According to rev-vdW-DF2, the TS for F hopping inward at the stepped Ir(211) face (F overlayer of areal density 5.5 nm⁻² (4 atoms per cell), most weakly held atom between its optimal sites on the surface and no more than 2.15 Å beneath it, remainder left adsorbed) (remark: the saddle leads to a state with a displaced host atom) has a F height above the topmost atoms of the clean surface of -1.57 angstrom, a shortest F–Ir distance of 2.03 angstrom, a d(F–F) to the nearest other atom of the adlayer of 4.46 angstrom and a net Bader charge of F of -0.60 e.